Calculated properties

HSE06+D3 predicts that tetradymite-type Bi2Te2Se in R-3m, No. 166 (-1.5% uniaxial strain along [1-100]) has an average lateral strain of 0.427 %.

DFT (PBEsol) predicts that CaSb2RuO6 in R3, No. 146 (-4.5% uniaxial strain along [0001]) has an average lateral strain of 0.526 %.

r2SCAN meta-GGA gives Ti4Ru2NiAl9 in P4mm (+2% uniaxial strain along [001]) an average lateral strain of -0.674 %.

r2SCAN meta-GGA gives HfAuZn4 in P6/mmm, No. 191 (-2.4% uniaxial strain along [0001]) an average lateral strain of 0.628 %.

r2SCAN meta-GGA gives Ta7Co6 in R-3m, No. 166 (+3% uniaxial strain along [0001]) an average lateral strain of -0.797 %.

r2SCAN meta-GGA gives D022 VPt3 in I4/mmm, No. 139 (-2% uniaxial strain along [001]) an average lateral strain of 0.707 %.

r2SCAN meta-GGA predicts that zircon-type lutetium orthovanadate in I4_1/amd, No. 141 (+1% uniaxial strain along [110]) has an average lateral strain of -0.389 %.

r2SCAN meta-GGA predicts that ε-tungsten semicarbide (+0.8% uniaxial strain along [0001]) has an average lateral strain of -0.281 %.

HSE06 hybrid DFT gives Ga5Al2Sb7 in I-4m2, No. 119 (-2.4% uniaxial strain along [001]) an average lateral strain of 0.769 %.

DFT (PBEsol) predicts that HfTiCoIn in P4mm (-2% uniaxial strain along [110]) has an average lateral strain of 0.833 %.

DFT (PBEsol) predicts that Li2BaCd2Ge2 in R-3m, No. 166 (-1% uniaxial strain along [1-100]) has an average lateral strain of 0.256 %.

r2SCAN meta-GGA gives NiRuF6 in P312 (-1% uniaxial strain along [1-100]) an average lateral strain of 0.608 %.

r2SCAN meta-GGA gives ScRhGe in P-62m (-1.6% uniaxial strain along [11-20]) an average lateral strain of 0.491 %.

r2SCAN meta-GGA gives PdCu8 in I4/mmm (+2.4% uniaxial strain along [001]) an average lateral strain of -0.929 %.

r2SCAN meta-GGA predicts that In5AlN4P2 in P3m1, No. 156 (-1% uniaxial strain along [11-20]) has an average lateral strain of 0.335 %.

HSE06 hybrid DFT predicts that Zr3GeO8 in I-42m, No. 121 (+0.8% uniaxial strain along [001]) has an average lateral strain of -0.154 %.

DFT (PBEsol) predicts that CrAu2Ni in I-4m2, No. 119 (-3.6% uniaxial strain along [110]) has an average lateral strain of 1.052 %.

r2SCAN meta-GGA predicts that Sc2InS in R-3m (-3% uniaxial strain along [1-100]) has an average lateral strain of 0.847 %.

HSE06 hybrid DFT predicts that Al5P4Sb in R3m, No. 160 (-0.75% uniaxial strain along [0001]) has an average lateral strain of 0.155 %.

r2SCAN meta-GGA gives Ni2B in I4/mcm (-0.5% uniaxial strain along [001]) an average lateral strain of 0.138 %.

r2SCAN meta-GGA predicts that In2Al5As6Sb in R3m, No. 160 (+0.75% uniaxial strain along [1-100]) has an average lateral strain of -0.183 %.

r2SCAN+D3(BJ) gives TiMo2TaS8 in P-6m2, No. 187 (+1.6% uniaxial strain along [1-100]) an average lateral strain of -0.324 %.

HSE06 hybrid DFT gives magnesium tantalate (MgTa2O6) in P4_2/mnm, No. 136 (-3% uniaxial strain along [110]) an average lateral strain of 0.446 %.

DFT (PBEsol) predicts that lead metaantimonate (PbSb2O6) in P-31m, No. 162 (+1.5% uniaxial strain along [1-100]) has an average lateral strain of -0.576 %.

HSE06 hybrid DFT gives Pb5SnSe6 in P-3m1, No. 164 (+3% uniaxial strain along [0001]) an average lateral strain of -0.972 %.

DFT (PBEsol) predicts that Rh5Co in P4/mmm, No. 123 (-3% uniaxial strain along [001]) has an average lateral strain of 1.052 %.

r2SCAN+D3(BJ) predicts that hafnium pentatelluride (HfTe5) in Cmcm, No. 63 (+3% uniaxial strain along [001]) has an average lateral strain of -0.588 %.

r2SCAN meta-GGA predicts that LaNiGa3 in I4mm, No. 107 (+0.75% uniaxial strain along [001]) has an average lateral strain of -0.259 %.

DFT (PBEsol) predicts that copper iron sulfide (CuFeS2) in I-4, No. 82 (+3% uniaxial strain along [001]) has an average lateral strain of -1.276 %.

r2SCAN meta-GGA predicts that Mg2CdZn4O7 in R3m (-4.5% uniaxial strain along [0001]) has an average lateral strain of 1.404 %.

HSE06 hybrid DFT predicts that BaCu2O2 in I41/amd (+1% uniaxial strain along [001]) has an average lateral strain of -0.410 %.

r2SCAN meta-GGA gives Zr2Nb2Ta4SiGe3 in I4mm, No. 107 (-0.8% uniaxial strain along [001]) an average lateral strain of 0.167 %.